First-principles data

C12H12Br4N2O4 in C2/c, #15 / HSE06 / computed electronic band gap 4.52 eV
C9H9N3O2S2 in P-1 / HSE06 / computed electronic band gap 4.30 eV